Calculated properties

formula & method & remark & activation energy from the adsorbed reactant [eV] \\
\hline
dissociation step *CHC(O)CHCCHC → *CCHCCHCO + *CH on the (0001) facet of Ru & r2SCAN+rVV10//rev-vdW-DF2 & the same calculation in rev-vdW-DF2 missed its lab check & 0.38 \\
dissociation step *CHCCC → *CHC + *C2 on the (321) facet of Mo & rev-vdW-DF2 & this method missed its lab check & 0.38 \\